Calculated properties

With optB86b-vdW, we obtain for Se at the Te position (SeTe) (next to 2 Cd and 2 Hg) in ordered Cd0.8Hg0.2S0.6Te0.4 (Cm, monoclinic) (1 in 6) (remark: doubtful: it includes the strain energy of another functional's geometry) a substitution energy of -0.32 eV.
With r2SCAN+D3(BJ)+SOC, we obtain for B at the P position (BP) in PdBaP (P213, cubic) (1 in 16) (remark: doubtful: it includes the strain energy of another functional's geometry) a substitution energy of 2.50 eV.
Calculations on Co substituting for Zn (site 2 of 5) in ZnS (Cm) (1 in 15) with LDA (remark: doubtful: it includes the strain energy of another functional's geometry) yield a substitution energy of 1.92 eV.
Calculations on Cl at the O position (ClO) in CoPtO2 delafossite (1 in 14) with N12 (remark: doubtful: it includes the strain energy of another functional's geometry) yield a substitution energy of 3.60 eV.
Calculations on Al substituting for Ga (site 3 of 3) in InGaP2 (P-4m2) (1 in 8) with HSE06 yield a substitution energy of -0.42 eV.
Calculations on Sb at the Bi position (SbBi) in Bi2FeZr6 (P31m, trigonal) (1 in 6) with PBEsol yield a substitution energy of -0.89 eV.
Calculations on Mg substituting for Cu in SrCuTaS4 (P21/m) (1 in 4) with PBEsol (remark: doubtful: it relaxed to a cell whose proportions differ from the given one's by over 8%) yield a substitution energy of -0.33 eV.
Calculations on Cd substituting for In (site 3 of 4) in In4Ga2AlP7 (R3m) (1 in 12) with r2SCAN+rVV10 yield a substitution energy of 1.19 eV.
Calculations on P at the vanadium position (P_V) in zircon VScO4 (1 in 6) with PBEsol yield a substitution energy of -0.13 eV.
With LDA, we obtain for Ag at the Na position (AgNa) in Na2KBO3 (Pmmn, orthorhombic) (1 in 8) (remark: doubtful: it includes the strain energy of another functional's geometry) a substitution energy of 3.07 eV.
Calculations on Co at the Ga position (CoGa) in wurtzite GaN (1 in 18) with LDA (remark: doubtful: it includes the strain energy of another functional's geometry) yield a substitution energy of 3.42 eV.
Calculations on Cr at the vanadium position (Cr_V) in MoV2Si (P42/mmc, tetragonal) (1 in 16) with LDA (remark: doubtful: it includes the strain energy of another functional's geometry) yield a substitution energy of 0.25 eV.
With PBEsol, we obtain for vanadium at the Ta position (site 1 of 2) in Ta3HfC4 (I4/mmm, tetragonal) (1 in 12) a substitution energy of 0.77 eV.
Calculations on Zr at the Ti position (ZrTi) in Ir5TiMg2B2 (P4/mbm, tetragonal) (1 in 4) with HSE06 yield a substitution energy of 0.96 eV.
With HSE06, we obtain for Al at the C position (AlC) (next to 2 Ge and 2 Sn) in ordered Sn0.5Ge2.5C (Cm, monoclinic) (1 in 8) (remark: doubtful: it includes the strain energy of another functional's geometry) a substitution energy of 0.18 eV.
With r2SCAN+rVV10, we obtain for Mg substituting for Ni in CaNiN (P42/mmc) (1 in 8) (remark: doubtful: it includes the strain energy of another functional's geometry) a substitution energy of 0.55 eV.
With r2SCAN, we obtain for Cd at the Sn position (CdSn) (site 3 of 3) in Sn3Pt2MgSr2 (Cm, monoclinic) (1 in 12) a substitution energy of 0.63 eV.
Calculations on C at the Se position (CSe) in rocksalt MgSe (Fm-3m, cubic) (1 in 27) with r2SCAN yield a substitution energy of 6.78 eV.
With PBEsol, we obtain for Zn at the Au position (ZnAu) in AuFr4Br3 (Cmmm, orthorhombic) (1 in 4) a substitution energy of 1.65 eV.
Calculations on Cd substituting for Ga (site 3 of 3) in Ga3AlAs4 (P21) (1 in 12) with SCAN+rVV10 (remark: doubtful: it includes the strain energy of another functional's geometry) yield a substitution energy of 0.73 eV.
Calculations on Co substituting for Mo in MoNi3 (P63/mmc) (1 in 6) with HSE06 yield a substitution energy of -1.09 eV.
With PBEsol, we obtain for Sn at the Al position (SnAl) in AlNb5 (C2/m, monoclinic) (1 in 4) a substitution energy of -0.08 eV.
Calculations on Bi at the S position (BiS) (site 1 of 6) in Cd2MgS3 (P3m1, trigonal) (1 in 18) with HSE06 (remark: doubtful: it includes the strain energy of another functional's geometry) yield a substitution energy of 4.09 eV.
With r2SCAN+D3(BJ)-ATM, we obtain for S at the O position (SO) in TlKO2 (R-3m, rhombohedral) (1 in 26) a substitution energy of 1.65 eV.